DFT results

crystal	case	theory	N-O bond distance at the defect site [Å]	total spin moment m<sub>spin</sub> [μB]
cubic indium sesquioxide	(Ge<sub>In</sub>–N<sub>O</sub>) defect complex, charge state +3, C1 symmetry	r²SCAN	1.358	1